r2SCAN on r2SCAN+rVV10 geometries gives an F atom (in CHF2; bonded to C; accepting an H bond from N; one of 2 alike) of reacted CF2 (turned into CHF2 (with H from the slab, on N)) on NH2/H-terminated Si(100)-(2×1) (one of each per dimer, all NH2 on the same side of the dimer row) (areal coverage of 0.85 per square nanometer) (remark: other products may be lower) a Bader charge on F in the ground state of -0.67 e, a q_Bader(F) with the core hole (hole charge included) of 0.05 e, a Bader electrons gained by the adsorbate upon core-hole creation (overestimates the charge transfer) of 0.36 and a peak-to-peak variation of the initial-state fluorine 1s shift among like atoms of 0.11 eV.

r2SCAN on r2SCAN+rVV10 geometries predicts that an F atom (bonded to W; one of 3 alike) of intact adsorbed WF6 on F-terminated amorphous HfO2 (6.7 F nm⁻²) (areal coverage of 0.84 per square nanometer) (remark: one small patch, and a learned potential made the glass; the surface is metastable, as it has a lower form; a bond of the surface opens) has a Bader charge on F in the ground state of -0.55 e, a q_Bader(F) with the core hole (hole charge included) of 0.07 e, a Bader electrons gained by the adsorbate upon core-hole creation (overestimates the charge transfer) of 0.29 and a peak-to-peak variation of the initial-state fluorine 1s shift among like atoms of 0.17 eV.

r2SCAN predicts that the F–F complex (F_O–F_O) in wurtzite BeO (charge 0, atom: F with 3 Be at 1.53 to 1.85 Å, part of the defect) (remark: leaves out electrons in basins with no nucleus) has a ground-state Bader charge of F of -0.99 e.

r2SCAN on r2SCAN+rVV10 geometries predicts that an F atom (in F5Mo; bonded to Mo, and to In of the surface; F-Mo 1.93 Å, F-surface In 2.30 Å; one of 2 alike) of reacted MoF6 (split into F5MoO (with O from the slab, on In) and F (on In)) on clean In2O3(111) (bixbyite, space group Ia-3) (areal coverage of 0.56 per square nanometer) (remark: other products may be lower; less sure, as electrons probably drifted into a level that the hole pulls down) has a q_Bader(F) with the core hole (hole charge included) of 0.00 e and a Bader electrons gained by the adsorbate upon core-hole creation (overestimates the charge transfer) of 0.25.

r2SCAN on r2SCAN+rVV10 geometries predicts that an F atom (bonded to Al of the surface) of reacted SF4 (split into F3S (on O) and F (on Al)) on bare α-Al2O3(0001) (coverage 0.73 per nm²) (remark: other products may be lower) has a Bader charge on F in the ground state of -0.83 e, a q_Bader(F) with the core hole (hole charge included) of -0.01 e and a Bader electrons gained by the adsorbate upon core-hole creation (overestimates the charge transfer) of 0.18.

r2SCAN on r2SCAN+rVV10 geometries predicts that an F atom (in CF; bonded to C) of reacted CF2 (split into CHFO (with OH from the slab, on Zr) and F (on Zr)) on hydroxylated m-ZrO2(-111) slab with 4.5 bridge-bonded OH per nm² of surface (areal coverage of 0.75 per square nanometer) (remark: other products may be lower; less sure, as electrons probably drifted into a level that the hole pulls down) has a q_Bader(F) with the core hole (hole charge included) of 0.04 e and a Bader electrons gained by the adsorbate upon core-hole creation (overestimates the charge transfer) of 0.43.

r2SCAN on r2SCAN+rVV10 geometries predicts that an F atom (in C4F6; bonded to C; F-C 1.34 Å; one of 3 alike) of reacted hexafluorobutadiene (rearranged) on bare TiO2 anatase (101) surface (areal coverage of 0.86 per square nanometer) (remark: other products may be lower) has a Bader charge on F in the ground state of -0.66 e, a q_Bader(F) with the core hole (hole charge included) of 0.07 e, a Bader electrons gained by the adsorbate upon core-hole creation (overestimates the charge transfer) of 0.05 and a peak-to-peak variation of the initial-state fluorine 1s shift among like atoms of 0.23 eV.

r2SCAN on r2SCAN+rVV10 geometries gives an F atom (bonded to C; one of 6 alike) of intact adsorbed hexafluoroacetylacetone (enol) on clean Ge(100)-p(2×2) with buckled dimers (areal coverage of 0.78 per square nanometer) a Bader charge on F in the ground state of -0.68 e, a q_Bader(F) with the core hole (hole charge included) of 0.05 e, a Bader electrons gained by the adsorbate upon core-hole creation (overestimates the charge transfer) of 0.16 and a peak-to-peak variation of the initial-state fluorine 1s shift among like atoms of 0.26 eV.

r2SCAN gives an extra F atom in amorphous Ru80P20 (in one cell, at the most stable site, with nearby atoms Ru 2.13, Ru 2.17, Ru 2.20, Ru 2.48, Ru 2.71 Å away) (remark: a learned potential made the glass) a partial charge on fluorine from Bader analysis of -0.72 e, an est. partial vol. of F of 8.8 Å³ and a largest displacement of any host atom (here Ru) of 1.22 Å.

r2SCAN on r2SCAN+rVV10 geometries predicts that an F atom (in C4F5; bonded to C; F-C 1.30 Å) of reacted hexafluorobutadiene (split into F (on Ga) and C4F5 (on Ga and O)) on bare (010) β-Ga2O3 (areal coverage of 0.73 per square nanometer) (remark: the surface is metastable, as it has a lower form; other products may be lower) has a Bader charge on F in the ground state of -0.63 e, a q_Bader(F) with the core hole (hole charge included) of 0.06 e and a Bader electrons gained by the adsorbate upon core-hole creation (overestimates the charge transfer) of 0.40.

r2SCAN on r2SCAN+rVV10 geometries predicts that an F atom (bonded to Cu of the surface; one of 2 alike) of reacted NF3 (split into NO (with O from the slab, with no bond to the surface) and 3 × F (on Cu)) on Cu2O(111) (clean surface) (areal coverage of 0.81 per square nanometer) (remark: another termination may be more stable; the surface is metastable, as it has a lower form; includes a rearrangement of the slab; other products may be lower) has a Bader charge on F in the ground state of -0.66 e and a peak-to-peak variation of the initial-state fluorine 1s shift among like atoms of 0.10 eV.

r2SCAN on r2SCAN+rVV10 geometries gives an F atom (bonded to 2 Zn of the surface) of reacted NF3 (split into FN (on O) and 2 × F (on Zn)) on pristine wurtzite ZnO(10-10) (areal coverage of 0.75 per square nanometer) (remark: other products may be lower) a Bader charge on F in the ground state of -0.74 e, a q_Bader(F) with the core hole (hole charge included) of -0.01 e and a Bader electrons gained by the adsorbate upon core-hole creation (overestimates the charge transfer) of 0.26.